PtAu3 (space group C2/m), +2.4% biaxial strain in the (001) plane, other dimensions held; DFT-r2SCAN; average band velocity magnitude at EF 8.175 10⁵ m/s; strain-induced change in total energy 20.31 meV/atom; mean in-plane stress σ∥ (positive = tensile) 7.502 GPa
W3Cr (space group Fm-3m); DFT-r2SCAN (remark: doubtful); average band velocity magnitude at EF 4.008 10⁵ m/s